Computed values

Crystal, Space group, System, Functional, Remark, Result
Hf1 O2, Pca2₁, "C–Sr defect pair (C_O–Sr_Hf), charge-state-specific ground-state geometry", HSE06 hybrid DFT, not checked against measurements, "defect relaxation volume for q = 0 14.1 Å^3; slope of the defect formation energy versus biaxial strain in the (001) plane (tensile positive) for charge state 0 -162 meV/%; slope of defect formation energy vs. axial tensile strain, uniaxial stress in the [100] direction, q = 0 -38 meV/%"
theta-Al₂O₃, -, "Hf–vacancy defect pair (Hf_Al–V_Al), charge-state-specific ground-state geometry", HSE06 hybrid DFT, the spin is unsure; not checked against measurements, defect relaxation volume for q = 0 6.8 Å^3
4H-SiC, -, "Si–vacancy defect pair (Si_C–V_C), charge-state-specific ground-state geometry", r2SCAN meta-GGA, not checked against measurements, "Ω_rel for q = +1 with E_F at the valence-band maximum 13.6 Å^3; relaxation volume in charge state +1 with the Fermi level at the conduction band minimum 13.9 Å^3; gradient of formation energy against tensile biaxial strain, (001) plane, charge +1, p-type limit (E_F at VBM) -318 meV/%; minimum ∂E_form/∂ε over orientations, uniaxial tension along [100] with lateral relaxation, charge state +1, Fermi level at E_v -199 meV/%; max. dE_f/dε over orientations (uniaxial stress ∥ [100], tensile ε > 0, q = +1, E_F = E_VBM) -19 meV/%"